H₃PO₄-mediated Ga–As bond scission in the GaAs model cluster GaCl₂(H₂O)-AsH₂ in water, 3 additional explicit water molecules, 1 M etchant, pathway in which the metal first binds the incoming group; ωB97M-V/SMD//B3LYP-D4 (remark: this method missed its lab check; the metal has fewer neighbors than in many solids, so may react far more easily than its film; the metal may hold too few waters; ωB97M-V's barriers on metals are below measured ones); gas-phase electronic contribution to ΔG‡ at 25 °C: 85.9 kJ/mol; implicit solvation contribution to the free energy barrier at 25 °C: -25.2 kJ/mol; vibrational zero-point term in the activation Gibbs energy at T = 25 °C: -5.6 kJ/mol; thermal enthalpy term in the activation free energy at 25 °C: -2.7 kJ/mol; entropic barrier −TΔS‡ at 25 °C: 5.9 kJ/mol
aqueous cleavage of the Si-O bond of Si(OH)-O at a corner of the cage Si4O6, whose other corners bear H (a cluster model of SiO2) by HF with H3O⁺, explicit solvation by 3 extra waters, 1 molar etchant in preassociated form, associative channel; ωB97M-V/SMD//B3LYP-D4 (remark: this method missed its lab check); gas-phase electronic contribution to ΔG‡ at 25 °C: 4.5 kJ/mol; implicit solvation contribution to the free energy barrier at 25 °C: -23.4 kJ/mol; vibrational zero-point term in the activation Gibbs energy at T = 25 °C: 10.6 kJ/mol; thermal enthalpy term in the activation free energy at 25 °C: -0.9 kJ/mol; entropic barrier −TΔS‡ at 25 °C: 57.7 kJ/mol
the aqueous cleavage of the B-O bond of BF2-OSi(OH)3 (a cluster model of borosilicate glass) by HF with H3O⁺, 3 further explicit waters, etchant at 1 mol/L, its parts already together, associative path; ωB97M-V/SMD//B3LYP-D4 (remark: this method missed its lab check; rough, as its top isn't a saddle); gas-phase electronic contribution to ΔG‡ at 25 °C: -24.6 kJ/mol; implicit solvation contribution to the free energy barrier at 25 °C: 106.0 kJ/mol; vibrational zero-point term in the activation Gibbs energy at T = 25 °C: -12.1 kJ/mol; thermal enthalpy term in the activation free energy at 25 °C: 4.9 kJ/mol; entropic barrier −TΔS‡ at 25 °C: -10.7 kJ/mol
NH₃-mediated Ga–O bond scission in the Ga₂O₃ model cluster Ga(OH)₂(H₂O)-OGa(OH)₂(H₂O) in water, 3 additional explicit water molecules, 1 M etchant, pathway in which the metal first binds the incoming group; ωB97M-V/SMD//B3LYP-D4 (remark: this method missed its lab check; the metal has fewer neighbors than in many solids, so may react far more easily than its film; the metal may hold too few waters; ωB97M-V's barriers on metals are below measured ones; forms with a further bridge, which can be much lower, were left out); gas-phase electronic contribution to ΔG‡ at 25 °C: 38.3 kJ/mol; implicit solvation contribution to the free energy barrier at 25 °C: 6.8 kJ/mol; vibrational zero-point term in the activation Gibbs energy at T = 25 °C: -6.6 kJ/mol; thermal enthalpy term in the activation free energy at 25 °C: 0.0 kJ/mol; entropic barrier −TΔS‡ at 25 °C: -0.2 kJ/mol
water-induced Al–O bond scission in aqueous AlF₂(H₂O)-OAl(OH)₂(H₂O) (a molecular model of Al₂O₃), microsolvated by 3 additional waters, hydrolysis in pure water; ωB97M-V/SMD//B3LYP-D4 (remark: this method missed its lab check; the metal has fewer neighbors than in many solids, so may react far more easily than its film; the metal may hold too few waters; ωB97M-V's barriers on metals are below measured ones; forms with a further bridge, which can be much lower, were left out); gas-phase electronic contribution to ΔG‡ at 25 °C: 48.3 kJ/mol; implicit solvation contribution to the free energy barrier at 25 °C: -1.8 kJ/mol; vibrational zero-point term in the activation Gibbs energy at T = 25 °C: 0.0 kJ/mol; thermal enthalpy term in the activation free energy at 25 °C: -3.2 kJ/mol; entropic barrier −TΔS‡ at 25 °C: 6.6 kJ/mol
rupture of the Si–N linkage upon OH⁻ attack on Si(NHSiH₃)F₂–NHSiH₃ (a molecular model of silicon nitride) in aqueous media, explicit solvation by 3 further H2O, 1 mol dm⁻³ etchant, by an associative mechanism; ωB97M-V/SMD//B3LYP-D4 (remark: this method missed its lab check; ωB97M-V's Si-N barriers are far below those from measured etch rates); gas-phase electronic contribution to ΔG‡ at 25 °C: 88.0 kJ/mol; implicit solvation contribution to the free energy barrier at 25 °C: -21.0 kJ/mol; vibrational zero-point term in the activation Gibbs energy at T = 25 °C: -12.7 kJ/mol; thermal enthalpy term in the activation free energy at 25 °C: -1.6 kJ/mol; entropic barrier −TΔS‡ at 25 °C: 2.3 kJ/mol
Si(OH)₃–NHSi(CH₃)₃ + H₃O⁺(aq) (Si–N acid hydrolysis, SiCN cluster model), explicit solvation by 3 further H2O, 1 mol dm⁻³ etchant, by an associative mechanism; ωB97M-V/SMD//B3LYP-D4 (remark: this method missed its lab check; ωB97M-V's Si-N barriers are far below those from measured etch rates); gas-phase electronic contribution to ΔG‡ at 25 °C: -81.9 kJ/mol; implicit solvation contribution to the free energy barrier at 25 °C: 48.1 kJ/mol; vibrational zero-point term in the activation Gibbs energy at T = 25 °C: 14.4 kJ/mol; thermal enthalpy term in the activation free energy at 25 °C: -6.8 kJ/mol; entropic barrier −TΔS‡ at 25 °C: 66.6 kJ/mol
Si–O cleavage reaction Si(CH₃)₃–OSiH₃ + H2O in aqueous solution (ethylenediamine-assisted, cluster model of low-k OSG), explicit solvation by 3 further H2O, 1 mol dm⁻³ etchant, by an associative mechanism; ωB97M-V/SMD//B3LYP-D4 (remark: this method missed its lab check); gas-phase electronic contribution to ΔG‡ at 25 °C: 40.3 kJ/mol; implicit solvation contribution to the free energy barrier at 25 °C: -11.5 kJ/mol; vibrational zero-point term in the activation Gibbs energy at T = 25 °C: 4.7 kJ/mol; thermal enthalpy term in the activation free energy at 25 °C: 0.0 kJ/mol; entropic barrier −TΔS‡ at 25 °C: 53.6 kJ/mol